First-principles data

Within RPBE, Au_4 on clean Ti-terminated TiN(111) (minimum-energy configuration found, non-reacted with the surface) (remark: the same calculation in r2SCAN+rVV10 missed its lab check; the program warned about an electronic state; the slab's magnetism may be an artefact) is found to have an Eb/n relative to isolated adatoms (positive = attractive) of -0.01 eV and a detachment energy of one atom to an isolated adatom of 0.05 eV.
Within GGA-PBEsol, a 3-atom Mo nanocluster on the CH3-capped Si(111) surface, one CH3 per top Si atom (minimum-energy configuration found, non-reacted with the surface) (remark: the same calculation in r2SCAN+rVV10 missed its lab check; an atom lies within the surface; includes the cost of raising sunken adatoms to the surface; rests on an intact structure that is metastable against reacting with the surface) is found to have an Eb/n relative to isolated adatoms (positive = attractive) of -0.61 eV and a detachment energy of one atom to an isolated adatom of 0.22 eV.
a 3-atom iridium cluster adsorbed on the α-cristobalite SiO2(101) surface bearing 2.4 trimethylsiloxy and 2.4 OH groups per nm² (minimum-energy configuration found, non-reacted with the surface) was studied in rev-vdW-DF2 (remark: the same calculation in r2SCAN+rVV10 missed its lab check; may include a change of the surface itself; an atom lies within the surface; rests on an intact structure that is metastable against reacting with the surface), where its Eb/n relative to isolated adatoms (positive = attractive) equals 1.85 eV, its detachment energy of one atom to an isolated adatom equals 3.42 eV, its E_f/atom, referenced to the bulk metal equals 3.89 eV and its cluster binding energy per atom with respect to atoms in vacuum (> 0 if bound) equals 3.81 eV.
Mo_4/TiO2(110) (rutile, clean surface) (minimum-energy configuration found, non-reacted with the surface) was studied in GGA-PBEsol (remark: the same calculation in r2SCAN+rVV10 missed its lab check; depends on the slab's thickness), where its Eb/n relative to isolated adatoms (positive = attractive) equals 1.77 eV, its detachment energy of one atom to an isolated adatom equals 2.96 eV, its E_f/atom, referenced to the bulk metal equals 2.19 eV, its cluster binding energy per atom with respect to atoms in vacuum (> 0 if bound) equals 4.93 eV and its energy required to break up into separate 2- and 2-atom clusters on the surface equals 2.98 eV.
Within r²SCAN+rVV10, Au_6/θ-TaN(0001) with 1 ML NH occupying the next N sites (minimum-energy configuration found, non-reacted with the surface) (remark: this method missed its lab check; a larger cell may hold a lower, longer shape; the program warned about an electronic state; the slab's magnetism may be an artefact; an idealized termination) is found to have an Eb/n relative to isolated adatoms (positive = attractive) of 1.16 eV, a detachment energy of one atom to an isolated adatom of 1.77 eV, an E_f/atom, referenced to the bulk metal of 1.34 eV, a cluster binding energy per atom with respect to atoms in vacuum (> 0 if bound) of 2.48 eV, an energy required to break up into separate 4- and 2-atom clusters on the surface of 1.85 eV and an energy required to break up into separate 3- and 3-atom clusters on the surface of 1.78 eV.
Within rev-vdW-DF2, a 4-atom Ru cluster on bare α-Al2O3(0001) (lowest form found, unreacted with the surface) (remark: the same calculation in r2SCAN+rVV10 missed its lab check; the flat form isn't level) is found to have an Eb/n relative to isolated adatoms (positive = attractive) of 2.28 eV, a detachment energy of one atom to an isolated adatom of 3.56 eV, an E_f/atom, referenced to the bulk metal of 2.84 eV, a cluster binding energy per atom with respect to atoms in vacuum (> 0 if bound) of 4.32 eV and an energy required to break up into separate 2- and 2-atom clusters on the surface of 3.19 eV.
Within RPBE, Ti2/Co(0001) (minimum-energy configuration found, non-reacted with the surface) (remark: the same calculation in r2SCAN+rVV10 missed its lab check) is found to have an Eb/n relative to isolated adatoms (positive = attractive) of -0.06 eV, a detachment energy of one atom to an isolated adatom of -0.11 eV, an E_f/atom, referenced to the bulk metal of 0.08 eV and a cluster binding energy per atom with respect to atoms in vacuum (> 0 if bound) of 4.74 eV.
Within GGA-PBEsol, W6/Ru(0001) (minimum-energy configuration found, non-reacted with the surface) (remark: the same calculation in r2SCAN+rVV10 missed its lab check; a larger cell may hold a lower, longer shape) is found to have an Eb/n relative to isolated adatoms (positive = attractive) of 0.24 eV, a detachment energy of one atom to an isolated adatom of 0.67 eV, an E_f/atom, referenced to the bulk metal of 1.25 eV, a cluster binding energy per atom with respect to atoms in vacuum (> 0 if bound) of 7.90 eV, an energy required to break up into separate 4- and 2-atom clusters on the surface of 1.44 eV and an energy required to break up into separate 3- and 3-atom clusters on the surface of 1.33 eV.
Within r²SCAN+rVV10, Sb6/W(110) (minimum-energy configuration found, non-reacted with the surface) (remark: this method missed its lab check) is found to have an Eb/n relative to isolated adatoms (positive = attractive) of -0.18 eV, a detachment energy of one atom to an isolated adatom of -0.10 eV, a cluster binding energy per atom with respect to atoms in vacuum (> 0 if bound) of 4.76 eV and an energy required to break up into separate 3- and 3-atom clusters on the surface of -0.04 eV.
Within r²SCAN+rVV10, Ag3 cluster adsorbed on monolayer MoS2 (minimum-energy configuration found, non-reacted with the surface) (remark: this method missed its lab check; the program warned about an electronic state) is found to have an Eb/n relative to isolated adatoms (positive = attractive) of 0.72 eV, a detachment energy of one atom to an isolated adatom of 1.14 eV, an E_f/atom, referenced to the bulk metal of 1.59 eV and a cluster binding energy per atom with respect to atoms in vacuum (> 0 if bound) of 1.59 eV.
Ru5/Ti(0001) (minimum-energy configuration found, non-reacted with the surface) was studied in r²SCAN+rVV10 (remark: this method missed its lab check; a larger cell may hold a lower, longer shape; the slab's magnetism may be an artefact), where its Eb/n relative to isolated adatoms (positive = attractive) equals 0.19 eV, its detachment energy of one atom to an isolated adatom equals 0.23 eV, its E_f/atom, referenced to the bulk metal equals 0.03 eV, its cluster binding energy per atom with respect to atoms in vacuum (> 0 if bound) equals 6.64 eV and its energy required to break up into separate 3- and 2-atom clusters on the surface equals 0.30 eV.
Ru4/Ta(110) (minimum-energy configuration found, non-reacted with the surface) was studied in GGA-PBEsol (remark: the same calculation in r2SCAN+rVV10 missed its lab check), where its Eb/n relative to isolated adatoms (positive = attractive) equals -0.05 eV, its detachment energy of one atom to an isolated adatom equals 0.02 eV, its E_f/atom, referenced to the bulk metal equals 0.09 eV, its cluster binding energy per atom with respect to atoms in vacuum (> 0 if bound) equals 7.68 eV and its energy required to break up into separate 2- and 2-atom clusters on the surface equals 0.19 eV.